DFT results

orthorhombic PtNiPdSi2 [No. 26], -1.2% biaxial strain parallel to (100)
functional: r2SCAN+SOC
D(E) averaged from about 0.2 eV below to about 0.2 eV above EF: 0.134 states/eV per atom

orthorhombic WTi3 [No. 71]
functional: r2SCAN
D(E) averaged from about 0.2 eV below to about 0.2 eV above EF: 1.246 states/eV per atom
Fermi-surface average of vF: 2.760 10⁵ m/s
Voigt–Reuss–Hill shear modulus: 51.52 GPa
modulus of elasticity (Hill average): 137.7 GPa
VRH Poisson's ratio: 0.336
isotropic aggregate VP: 5.067 km/s